Computed values

CaMg2P2O8 (P-3), (10-11) surface, 3.8 Å film by HISS → theoretical band gap 7.14 eV
rhombohedral ordered In0.5GaAl0.5O3 (R-3, No. 148) by PBEsol → theoretical band gap 2.59 eV
rhombohedral Zr2Ti2CN3 (R3m, No. 160) by PBEsol → theoretical band gap 0.00 eV
Sc2Ir6B (Fm-3m), (111) surface, 13.8 Å film by HSE12s → theoretical band gap 0.00 eV
Sr2Pd6Ga (C2/m) by HSE06 → theoretical band gap 0.00 eV
monoclinic CdSnBeSe3 (P2_1/m, No. 11) by EV93 → theoretical band gap 0.00 eV
rhombohedral cesium hexafluorobromate (CsBrF6) (R-3, No. 148) by evGW0@PBEsol → theoretical band gap 7.75 eV
Hf2Zr2PtCu (Pm) by GAM → theoretical band gap 0.00 eV
monoclinic ordered W0.5Mo0.5SeTe (Cm, No. 8), two-dimensional (2D) nanosheet, 3L by optB88-vdW → theoretical band gap 1.01 eV
tetragonal Li4Ba4BiSb3 (I4mm, No. 107) by TPSSh → theoretical band gap 0.71 eV
Ta2WMoP4 (P-6m2), (11-20) surface, 8.1 Å film by HISS → theoretical band gap 0.00 eV
monoclinic Ca2YLu3O8 (Cm, No. 8) by HSE06 → theoretical band gap 4.72 eV
tetragonal NiZrP2 (P4/nmm, No. 129), (100) face, 7.2 Å thick by AM05 → theoretical band gap 0.00 eV
tetragonal SrIrNiSb2 (P4/nmm, No. 129), (100) face, 13.6 Å thick by HSE06 → theoretical band gap 0.00 eV
rhombohedral InGeTe (R-3m, No. 166), two-dimensional (2D) nanosheet, 2L by HSE06+D3(BJ) → theoretical band gap 0.40 eV
orthorhombic samarium oxyfluoride (SmOF) (Pnma, No. 62), (010) face, 5.6 Å thick by PBEsol → theoretical band gap 0.00 eV